{"compound": "As4GeS8", "space_group": "F-43m", "method": "hybrid DFT (HSE06)", "mean atomic volume [A^3/atom]": 22.6}
{"compound": "Fe2Pt3Ni2", "space_group": "Cm, #8", "method": "DFT (r2SCAN)", "mean atomic volume [A^3/atom]": 13.3}
{"compound": "Sc2SbS", "space_group": "R-3m, #166", "method": "DFT (r2SCAN)", "density of electronic states g(E) within roughly 0.2 eV on either side of the Fermi level [states/eV per atom]": 0.460, "average electron speed at the Fermi level [10⁵ m/s]": 4.763, "Voigt–Reuss–Hill shear modulus [GPa]": 53.09, "isotropic Young's modulus in the Voigt–Reuss–Hill (VRH) scheme [GPa]": 131.4, "stiffness matrix element C11 [GPa]": 142.4, "stiffness matrix element C12 [GPa]": 39.86}
{"compound": "Zr2Se3Te", "space_group": "C2/m, #12", "system": "uniaxially strained by +0.5% along [010]", "method": "rev-vdW-DF2", "mean atomic volume [A^3/atom]": 26.6}
{"compound": "η-AuSn4", "space_group": "Ccce, #68", "system": "under +5.4% shear between [001] and [100]", "method": "revTPSS", "density of electronic states g(E) within roughly 0.2 eV on either side of the Fermi level [states/eV per atom]": 0.449}
{"compound": "Ag2HgGeS2Te2", "space_group": "Fmm2, #42", "method": "DFT (r2SCAN)", "mean atomic volume [A^3/atom]": 27.7}
{"compound": "Cu3AsS3Se", "space_group": "Cm, #8", "method": "MACE-MPA-0 (machine-learned potential)", "remark": "without LO-TO splitting", "highest-frequency Γ mode without LO–TO splitting [cm^-1]": 279}
{"compound": "Au5Co", "space_group": "Cmmm", "system": "no spin", "method": "DFT (LDA)", "remark": "doubtful: it includes the strain energy of another functional's geometry", "ΔE vs. the FM-initialized calculation [meV per Co atom]": 152.7}
{"compound": "Rb2CuNiCl6", "space_group": "P-3m1, #164", "method": "PET-OMat-S (machine-learned potential)", "formation enthalpy [eV/atom]": -1.30}
{"compound": "PdTe", "space_group": "F-43m", "method": "PET-OMAD-S (machine-learned potential)", "formation enthalpy [eV/atom]": -0.09, "lab value": "PdTe (P63/mmc): formation enthalpy -9 kcal/mol (298 K)"}
{"compound": "rocksalt ScP", "method": "WC", "calculated band-gap energy [eV]": 0.00, "lab value": "band gap 1.1 eV"}
{"compound": "Co3Rh3Pt2", "space_group": "Pmm2, #25", "method": "DFT-PBEsol", "mean atomic volume [A^3/atom]": 13.0}